Computed values

Q: What does r2SCAN+D3(BJ) give for ordered Al$_{0.5}$Ga$_{0.5}$Te [Cm]?
A: The lowest optical phonon at the zone centre (negative if imaginary) is 42.24 cm⁻¹.

Task: estimate the GGA-PBEsol result for La3Te2S [P-3m1].
Answer: elastic constant C33 87.56 GPa, elastic constant C44 57.10 GPa, Poisson's ratio (Hill average) 0.312, longitudinal speed of sound in a polycrystal 4.064 km/s, transverse speed of sound in a polycrystal 2.125 km/s and elastic Debye temperature 228.5 K